Simulation summary

AlCo3V2 [#123] was studied in PBEsol, where its volume equals 12 Å³ per atom.

SnCuRuMg [#216] was studied in HSE03, where its elastic constant C44 equals 81.87 GPa and its Poisson's ratio (Hill average) equals 0.370.

Within r2SCAN+SOC, AgLuFr2I6 [#225] is found to have a volume of 44 Å³ per atom.

Within MACE-MPA-0 (machine-learned potential), NbScSr2O6 [#225] (remark: without LO-TO splitting) is found to have a top optical phonon of 806 cm⁻¹.

Al4AgZnAu4Sr2 [#12] (under 2 GPa pressure) was studied in PBEsol, where its density of states within about 0.4 eV of the Fermi level equals 0.341 states/eV per atom.

Within HSE06, GaHg2CuSe2S2 [#1] (remark: doubtful: it includes the strain energy of another functional's geometry) is found to have an energy of formation of -0.5 eV per atom.

Within PBEsol on HSE06 bands + spin-orbit coupling, ordered Hf0.5Zr0.5S2 [#164] is found to have an electron mobility at 300 K (mean over directions) of 19.16 cm²/(V s), an electron mobility at 300 K (in the basal plane) of 26.86 cm²/(V s), an electron mobility at 300 K (along c) of 3.765 cm²/(V s), an electron mobility at 300 K (in the strained plane, on average) of 26.86 cm²/(V s), an electron mobility at 300 K (normal to the strained plane) of 3.765 cm²/(V s) and a hole mobility at 300 K (mean over directions) of 24.33 cm²/(V s).

Within PET-OMAD-S (machine-learned potential), GaInSc2N4 [#166] is found to have a volume of 11 Å³ per atom.

Within vdW-DF3-opt1, Ba2LaPdO6 [Fm-3m] is found to have a volume of 16 Å³ per atom.

Cs2SrMnBr6 [Fm-3m] was studied in PBEsol, where its net moment equals 0.5 μB per atom.

Within WC, ZnNiCoMn [#216] is found to have a volume of 11 Å³ per atom.

Ca4TeSeF4 [#65] (ε_biax = +3% in the (001) plane) was studied in PET-OMAD-S (machine-learned potential), where its lowest optical phonon at the zone centre (negative if imaginary) equals -106.0 cm⁻¹.

Sc3Ge [#221] was studied in LDA, where its energy of formation equals -0.5 eV per atom.

Within DD-RSH-CAM, Zn2SiO4-III [#62] (under +3% shear between [001] and [010]) is found to have a computed smallest direct gap of 7.078 eV. Experiment gives unstrained Zn2SiO4 (willemite, R-3) a band gap of 5.4 eV.

Within Stillinger-Weber (force field), ordered ZnS0.75Te0.25 [#156] is found to have an elastic constant C44 of 25.87 GPa, a Poisson's ratio (Hill average) of 0.349, a longitudinal speed of sound in a polycrystal of 5.840 km/s, a transverse speed of sound in a polycrystal of 2.812 km/s and an elastic Debye temperature of 334.8 K.

InScZnSSe3 [#1] was studied in PET-OMat-S (machine-learned potential), where its transverse speed of sound in a polycrystal equals 1.664 km/s and its elastic Debye temperature equals 182.9 K.